formula & space group & system & functional & remark & surface formation energy [J/m²] \\
\hline
Rb$_3$GeSe$_3$ & C2/c & (1 1 $\bar{1}$)-oriented surface & r2SCAN+rVV10 & - & 0.33 \\
Ru$_3$Al$_2$Ge & P$\bar{3}$m1 & (10$\bar{1}$0)-oriented surface & r²SCAN & - & 2.46 \\
TiNbTc$_2$ & Fm$\bar{3}$m & (2 1 1)-oriented surface & r²SCAN & - & 3.01 \\
W15MoB16 & C2 & (51-1) surface & r²SCAN & - & 2.40 \\
Y$_2$InN & P6$_3$/mmc & (0001)-oriented surface & r²SCAN & - & 1.41 \\
MnP-type PdGe & Pnma & (011) surface & RPBE & - & 0.70 \\
Tm3Ir2Si3 & Cmcm & (001) surface & r²SCAN & - & 1.47 \\
Sm$_2$Fe$_{15}$Co$_2$ & Cm & (1 1 0)-oriented surface & r²SCAN & - & 1.85 \\
PdCu$_3$Au$_4$ & P4/mmm & (1 0 4)-oriented surface & r²SCAN & - & 1.16 \\
Ag$_2$CdSnSe$_3$S & Cm & (0 0 1)-oriented surface & r²SCAN & may be polar & 0.76 \\
CsAg & Pm$\bar{3}$m & (1 1 0)-oriented surface & r²SCAN & - & 0.16 \\
Mn$_3$Fe & Immm & (1 1 2)-oriented surface & r²SCAN & - & 1.99 \\
Ba(AsF6)(BF4) & Pnma & (100) surface & r²SCAN & - & 0.26 \\
LiNiVO$_4$ & P4$_3$22 & (1 0 0)-oriented surface & r²SCAN & - & 1.04 \\
NbVCo & Amm2 & (1 0 0)-oriented surface & r²SCAN & - & 2.72 \\
denningite-type CuMnTe$_4$O$_{10}$ & - & (1 1 0)-oriented surface & r2SCAN+U & - & 0.48 \\
Nb$_5$Ga$_{13}$ & Cmmm & (1 9 1)-oriented surface & r²SCAN & - & 1.57 \\
CaCu$_3$Mn$_2$Ru$_2$O$_{12}$ & Pn$\bar{3}$ & (1 1 1)-oriented surface & r²SCAN & - & 1.74 \\
Ti$_3$Ta$_2$C$_4$ & C2/m & (1 0 1)-oriented surface & r²SCAN & - & 2.26 \\
A15 V$_3$Ir & - & (1 1 1)-oriented surface & r2SCAN+rVV10 & - & 3.77 \\
C15 YIr$_2$ & - & (3 3 1)-oriented surface & GGA-PBEsol & - & 2.26 \\
ordered VW$_{0.5}$Mo$_{0.5}$ & F$\bar{4}$3m & (3 1 1)-oriented surface & r²SCAN & - & 3.39 \\
Zr2CoCuSn2 & I-42d & (100) surface, no spin & r²SCAN & - & 1.89 \\
SrMg2As2 & P-3m1 & (20-21) surface & r2SCAN+rVV10 & - & 0.86 \\